Computed values

bare Ni(111), ordered monolayer of the sulfonic acid C12H26O3S (R-SO3H → RSO3* + ½ H2, R = dodecyl), 3.21 molecules per nm², 1 per cell by rev-vdW-DF2 (remark: this kind of calculation missed its lab check; such tilts were far too large) -> chain tilt with respect to the substrate normal 57 °
hydroxylated rutile SnO2(110), with 4.7 terminal OH and 4.7 bridging OH per nm², ordered monolayer of the aminosilane C10H17NSi (O-H* + R-SiMe2(NMe2) → O-SiMe2R* + HNMe2, R = phenyl), 2.33 molecules per nm², 1 per cell by rev-vdW-DF2 (remark: this kind of calculation missed its lab check; sensitive to the slab's thickness; such tilts were far too large) -> chain tilt with respect to the substrate normal 44 °